Calculated properties

With DD-r2SCANH with spin-orbit coupling, we obtain for Ag$_3$VS$_4$ (P$\bar{4}$3m) a computed E$_{gap}$ of 2.1 eV.

Calculations on Pt$_2$Ga$_3$Si (110) (Pn$\bar{3}$m) with r²SCAN yield a γ$_{surf}$ of 1.2 J/m^2.

With r²SCAN, we obtain for Ti2NbAl2 (C2/m) an average volume per atom of 17 Å³ per atom.

Calculations on Au$_4$Bi$_2$S (Cmcm) with r2SCAN+rVV10 yield a calculated density of 13.22 g/cc, a signed distance to the hull of all other phases (positive above) of 125 meV atom⁻¹, an atomization energy per atom of 3.33 eV/atom and a total density of states (TDOS) at E$_F$ of 0.34 per eV per atom.

Calculations on TaOsB (Pmma) with r²SCAN yield an E$_{form}$ of -0.6 eV/atom.

Calculations on La$_2$NbO$_4$ (I$\bar{4}$2m) with r²SCAN yield an average volume per atom of 17 Å³ per atom.

Calculations on AgV$_2$O$_5$ (Pnma) with r2SCAN+U yield a magnetic moment of 0.0 μ_B/atom.

Calculations on SrGa$_2$Se$_4$ (I422) with r2SCAN+rVV10 (remark: the crystal is unstable) yield an energy liberated on incorporation of O$_2$ of 4.68 eV per molecule.